PET-OMAD-S (machine-learned potential) predicts that the V-Al compound V₂Al₃ (space group C2/m, monoclinic) (-2% [001] uniaxial strain) has a lowest optical phonon at the zone centre (negative if imaginary) of 207.3 cm⁻¹.